Mn substituting for Mo at the (112)[1-10] symmetric tilt grain boundary in C11b MoSi2, 4.89 solute atoms per nm²; DFT (r2SCAN) (remark: the functionals differ on the solute's moment); Mn solute magnetic moment 1.28 μ_B